Calculated properties

Crystal  Space group  System  Theory  Remark  Result
selenium-doped c-BN (F-43m) (Se on 1.56% of N sites, 1.3×10²¹ Se atoms per cm³)  -  periodic charge-neutral doping, pristine r2SCAN lattice constants, SOC not included  r2SCAN  the same calculation in HSE06 missed its lab check  theoretical change in the band gap (undoped host with as many electrons in jellium) -0.011 eV; optical effective mass (undoped host with as many electrons in jellium) 0.417 m_e; unscreened plasma energy (undoped host with as many electrons in jellium) 2.10 eV
*HCOO → *CO2 + *H over Rh(100)  -  -  rev-vdW-DF2  not checked against measurements  reaction energy (each species adsorbed separately) 0.01 eV
w-AlN  -  C–Ca complex (C_N–Ca_Al), most stable configuration of each charge state  HSE06  the pair may not be bound; not checked against measurements  transition level above valence band (-1/-2) 3.28 eV; pressure coefficient of the transition level's height above the valence band (-1/-2) 8 meV/GPa; pressure coefficient of the transition level's depth below the conduction band (-1/-2) 36 meV/GPa
theta-Al2O3  -  Si–Si complex (Si_Al–Si_Al), charge +1, spin 1/2, on the Al site with 4 O at a mean 1.77 Å and the Al site with 4 O at a mean 1.77 Å, about Cs symmetry, nucleus: O with 1 Si at 1.71 Å and 3 Al at 2.00 to 2.06 Å, 1.71 Å from the atom with the most spin, mean of 2 alike  HSE06  this charge is never the stable one  principal ¹⁷O hyperfine value (smallest in size) -57.3 MHz; principal ¹⁷O hyperfine value (middle in size) -57.6 MHz; principal ¹⁷O hyperfine value (largest in size) -79.3 MHz; core-polarization part of the isotropic ¹⁷O hyperfine coupling 4.62 MHz
extra N atom at an interstitial site near the SiO2/Si3N4 interface  -  site in a-Si3N4 at 5.9 Å from interface no. 1, coordinated by 3 Si in the +1 state and by 3 Si in the -1 state  HSE06  one site in one model  net spin moment (charge state 0) 1 μB; length of the N atom's shortest bond, to Si (charge state 0) 1.659 Å; intrinsic atomic orbital (IAO) charge of the N atom (charge state 0) -1.10 e; largest Hirshfeld spin of one atom, on N (charge state 0) 0.38 μB
amorphous InGaO_x (In/Ga = 1/5)  -  O atom (neighbours Ga at 1.84 Å (which has 5 O), Ga at 1.92 Å (5 O), In at 2.07 Å (5 O)), quenched sample no. 1, free of defects, convolved with a 1 eV broadening function, energies calibrated on the observed peak of ZnO  LAK with a full core hole on r2SCAN geometries  such values missed their lab check; a learned potential made the glass  onset of the O K-edge absorption (where the cross-section reaches 0.25 Mb) 531.91 eV; centroid of the O K-edge absorption (over 528 to 548 eV) 538.99 eV; peak energy of the O K-edge absorption (1st of 3 peaks) 534.6 eV; peak energy of the O K-edge absorption (2nd of 3 peaks) 539.3 eV; peak energy of the O K-edge absorption (3rd of 3 peaks) 542.1 eV
Si(OH)3-Si(OH)3 silicon cluster model with its Si-Si bond oxidized by H2O2 in aqueous solution  -  microsolvated by 3 additional H2O, c(etchant) = 1 mol/L, oxidation in multiple steps  PBE0-D3(BJ)/SMD//B3LYP-D4  this method missed its lab check  Gibbs energy of the reactant complex relative to the separated reactants (25 °C) 6.7 kJ/mol; Gibbs energy of the intermediate relative to the separated reactants (adduct, 25 °C) 70.0 kJ/mol; Gibbs energy of the second transition state relative to the separated reactants (Si-O forms, Si-Si breaks, O-O breaks and 2 H transfers, 25 °C) 73.1 kJ/mol; Gibbs energy of the product complex relative to the separated reactants (25 °C) -569.2 kJ/mol
clean (0001) surface of ruthenium  -  C atom (in C6H18N3Ti; bonded to 3 H and N; C-N 1.46 Å; one of 5 alike) of the adsorbed product of the step Ti(NMe2)4 → Ti(NMe2)3* + NMe2*, adsorbate coverage of 0.99 per nm²  RPBE ΔSCF on r2SCAN+rVV10 geometries  not checked against measurements; the product may have lower forms  core-level C 1s binding-energy shift (relative to C bonded to 3 H and N in gaseous Ti(NMe2)4, a mean over 8 such atoms, after adding the adsorbate-free surface's work function) -0.52 eV
amorphous In-Ga oxide (In:Ga = 1:2)  -  In atom (bonded to 5 O; to 6 O without the defect; 2.47 Å from the defect) at an O vacancy (charge +2; the missing O was bonded to 1 In and 2 Ga; nearest metals Ga at 2.0 Å, Ga at 2.3 Å, In at 2.5 Å, Ga at 2.9 Å and Ga at 3.1 Å)  r2SCAN  such values missed their lab check, which had only other elements; a learned potential made the glass  quadrupole coupling C_Q of ¹¹⁵In -205 MHz; field-gradient asymmetry η 0.79
In-Ga-Zn oxide (amorphous, 2:1:3 metal atomic ratio)  -  O atom (bonded to 2 In and 2 Zn; 2.78 Å from the defect) at an O vacancy holding one H (charge +1; as H on metal; the missing O was bonded to 2 In and 2 Zn; nearest metals Zn at 1.8 Å, In at 2.0 Å, In at 2.5 Å, Zn at 2.7 Å and In at 3.5 Å)  LAK on r2SCAN geometries  such values missed their lab check; a learned potential made the glass  quadrupole coupling C_Q of ¹⁷O -2.16 MHz
amorphous GaZnO_x (Ga/Zn = 2/1)  -  O atom (neighbours Ga at 1.89 Å (which has 4 O), Ga at 1.89 Å (3 O), Zn at 1.97 Å (4 O); 3.04 Å from the defect) at an O vacancy (charge +1; the missing O was bonded to 2 Ga and 1 Zn; nearest metals Ga at 1.8 Å, Zn at 1.9 Å, Ga at 2.2 Å, Ga at 2.7 Å and Zn at 3.3 Å)  LAK on r2SCAN geometries  not checked against measurements; a learned potential made the glass; this form is never the stable one in HSE06  isotropic ¹⁷O hyperfine coupling -44.5 MHz; principal ¹⁷O hyperfine value (smallest in size) -34.3 MHz; principal ¹⁷O hyperfine value (middle in size) -34.6 MHz; principal ¹⁷O hyperfine value (largest in size) -64.7 MHz
decomposition of chemisorbed or physisorbed HfHF to surface-bound HfF and H on Hf/N-terminated HfN(100)  -  -  rev-vdW-DF2  this method puts whole depositions too far uphill  reaction energy (each species adsorbed separately) 0.99 eV
Au  Fm-3m  Ti migration by the vacancy mechanism, on Au's site, paired with a vacancy of Au  optB86b-vdW on r2SCAN geometries  not checked against measurements; sensitive to the numerical settings  top of the highest hop in which the guest moves (above the lowest guest-vacancy pair) 1.22 eV
α-cristobalite SiO2(101) with 4.9 single silanols per nm²  -  reaction Al-O-H* + Hf(NMe2)4 → Al-O-Hf(NMe2)3* + HNMe2 (next cycle's ligand exchange; following O-H* + AlMe3 → O-AlMe2* + CH4 and then O-AlMe2* + H2O → O-AlMe(OH)* + CH4 and then O-AlMe(OH)* + H2O → O-Al(OH)2* + CH4; the grafted Al is bonded to one O and one OH of the surface), 1.63 nm² cell  r2SCAN+rVV10  this method missed its lab check on barriers; a barrierless path may exist; a higher saddle may lie on the way; a lower path may exist; other bonds change too; the path ends above the lowest product, and the step's own rise may be far lower; the starting surface has a lower form  overall barrier (largest rise from any state to a later one, desorption included) 1.62 eV
substitutional B on the W site in amorphous W36Si14N50  -  mean of the per-site values  r2SCAN  not checked against measurements; a learned potential made the glass; some hops don't start from their lowest state; some hops differ from the host atom's; only 2 sites gave a value; sites were chosen for an easy hop of the host's atom  binding energy to a neighbouring W vacancy (positive if they attract) -0.17 eV; activation energy of the vacancy hop relative to W's own (barrier difference less binding) -0.43 eV
amorphous InGaZnO4 with 6.9 OH/nm²  -  band of the bend of OH bonded to Hf and In (the lower in wavenumber of 2 such; one mode per cell) at the reacting site before the step O-H* + O-HfCl3* → (O)2HfCl2* + HCl (earlier: HfCl4 binds at O-H and loses Cl as HCl), in-plane cell area of 1.2 nm²  PBEsol  not checked against measurements; one small patch, and a learned potential made the glass  infrared intensity (per cell, field normal to the surface) 41 km/mol
Si-H bond oxidation by peracetic acid (CH3CO3H) together with HF in water, with the Si(SiH3)2(OH)-H cluster representing silicon  -  stepwise oxidation by 1 molar preassociated etchant with 3 added explicit waters  PBE0-D3(BJ)/SMD//B3LYP-D4  this method missed its lab check; in ωB97M-V/SMD it lies below a neighboring minimum, so is no barrier from that side  Gibbs energy of the first transition state relative to the separated reactants (Si-O forms and H transfer, 25 °C) 54.2 kJ/mol
monoclinic HfO2  P2_1/c, no. 14  S–H complex (S_O–H_i), O sublattice position coordinated by 3 Hf atoms, mean separation 2.08 Å, total spin magnetization 1 μB (charge state 0), 0 μB (charge state -1)  HISS + one-dimensional multiphonon theory with HSE06 coupling  one charge is never the lowest (negative U); depends on where the coupling is taken; such values missed their lab check badly, and real capture can be far faster  direct multiphonon capture cross-section at 300 K (electron capture at charge 0) 1.9e-16 cm²
the aqueous cleavage of the Si-O bond of Si(OH)3-OH by water (helped by NH3)  -  3 further explicit waters, etchant at 1 mol/L, associative path  ωB97M-V/SMD//B3LYP-D4  this method missed its lab check  electronic energy of the reactant complex relative to the separated reactants -48.1 kJ/mol; electronic energy of the first transition state relative to the separated reactants (Si-O forms) -12.1 kJ/mol; electronic energy of the first intermediate relative to the separated reactants (adduct) -16.6 kJ/mol; electronic energy of the second transition state relative to the separated reactants (H transfer) -15.1 kJ/mol; electronic energy of the second intermediate relative to the separated reactants (adduct) -39.7 kJ/mol; electronic energy of the third transition state relative to the separated reactants (H transfer) -13.9 kJ/mol
amorphous Ga-Zn oxide (Ga:Zn = 1:5)  -  H atom (of a hydroxyl; nearest O at 0.984 and 1.88 Å; its O has Zn at 1.97 Å (which has 4 O), Zn at 2.06 Å (3 O), Zn at 2.36 Å (5 O)) at interstitial H (charge -1; as a hydroxyl; nearest metals Zn at 2.5 Å, Zn at 2.6 Å, Zn at 2.7 Å, Zn at 2.8 Å and Zn at 2.9 Å)  LAK on r2SCAN geometries  such values missed their lab check, which had only other elements; a learned potential made the glass; metals trap two of the electrons, and in HSE06 such forms are almost never as stable as charge +1; includes a lasting rearrangement of the glass  quadrupole coupling C_Q of ²H 0.237 MHz; field-gradient asymmetry η 0.06
W  Pm-3n, no. 223  substitutional Ca atom, most favorable crystallographically distinct site  RPBE on r2SCAN geometries  not checked against measurements  solution energy (against bulk Ca) 3.86 eV
interstitial O near the interface of SiO2 on Si(001)  -  0.4 Å into the Si from interface 1, bonded to 2 Si at charge +2, bonded to 2 Si at charge -2  r2SCAN  one site in one model; includes a wider rearrangement of the stack; the defect moves or rebonds away from this site; its depth differs with its charge; the same calculation in HSE06 missed its lab check  effective correlation energy U (charge +1) -2.37 eV
wurtzite Al0.67Sc0.33N co-doped with Zn (4.17% of cation sites) and Si (4.17% of cation sites)  -  zero external stress, single Al28Sc16Si2Zn2N48 SQS cell, concerted ferroelectric switching via layered hexagonal geometry  r2SCAN  the same calculation in r2SCAN+rVV10 missed its lab check; real films switch at far lower fields  intrinsic coercive field from the path's steepest slope (forward) 13.2 MV/cm; intrinsic coercive field from the path's steepest slope (backward) 13.4 MV/cm
amorphous Ga2O3  -  12 O atoms (those within 4 Å of the defect) at interstitial H (charge -1; as H on metal; nearest metals Ga at 1.5 Å, Ga at 2.2 Å, Ga at 2.7 Å, Ga at 2.8 Å and Ga at 2.9 Å)  r2SCAN  not checked against measurements; a learned potential made the glass; usually not the lowest form at this charge; without the cell's charged background, about 0.2 eV higher per unit of positive charge  mean initial-state O 1s binding-energy shift (relative to the same atoms without the defect) 0.01 eV